Computed values

Crystal  Space group  System  Method  Remark  Result  observed
Ti3HfCN3  P4/mmm, tetragonal  neutral hafnium monovacancy (V_Hf), 32-atom cell, from the pure elements  PET-OMAD-S (machine-learned potential)  -  formation energy E_f 5.22 eV  -
Pb2SSe (100)  Pmn2_1, orthorhombic  6.4 Å film  HSE06 hybrid DFT  -  CBM depth below vacuum 3.67 eV  -
AuAlSn2  P-3m1  (11-20) surface, 4.5 Å film  DFT (PBE)  -  DOS within ~0.2 eV of E_F 0.361 states/eV per atom  -
NbSiAs  P4/nmm  (100) surface, 10.4 Å film  DFT (PBE)  doubtful: it includes the strain energy of another functional's geometry  E_surf 1.82 J/m2  -
Cd12S9TeSe2  P31m  -  Stillinger-Weber (force field)  -  arithmetic mean of the Voigt and Reuss shear moduli 36.90 GPa; Hill-averaged Young's modulus 91.33 GPa; maximum zone-centre phonon frequency ω_max of the modelled cell 372.7 1/cm; excess enthalpy over a mechanical mixture of P3m1 Cd4S3Se and P3m1 Cd4S3Te 0.301 meV/atom; VRH Poisson's ratio 0.238; longitudinal wave velocity of the polycrystalline aggregate 4.577 km/s  -
ZrSeTe  P3m1, trigonal  atomically thin sheet, 3 layers  r2SCAN+D3(BJ)  -  theoretical energy band gap 0.00 eV  -
alumina (11-20)  R3m, rhombohedral  7.5 Å film  DFT (PBE)  doubtful: it includes the strain energy of another functional's geometry  E_surf 1.48 J/m2  Al2O3 (phase not stated): mean surface energy = 0.905 J/m² (polycrystal)
Fe5Co2Ni3  P2/m, monoclinic  substitutional platinum on the iron site (Pt_Fe) (site 2 of 3), 20% Pt  RPBE  -  DOS within ~0.4 eV of E_F 0.932 states/eV per atom; spin polarization near the Fermi level -47.47 %; net μ_spin per cell 15.86 μ_B; largest single-site spin moment (m_max) 2.735 μ_B  -